First-principles data

r2SCAN+rVV10 run on ordered Cd0.5Zn0.5SnAs2(121) [I-4] finished: surface energy = 0.75 J/m2
r2SCAN+rVV10 run on thortveitite (Sc2Si2O7) [C2/m], (20-1) surface finished: surface energy = 1.39 J/m2
r²SCAN run on AgLaCaSeS2(115) [Pnma] finished: surface energy = 0.60 J/m2
r2SCAN+rVV10 run on Cs2NO3Cl(101) [Pnma] finished: surface energy = 0.25 J/m2